Li2VF5·H2O [#2] / r2SCAN+U / mh* (⊥ ac plane): 18 m₀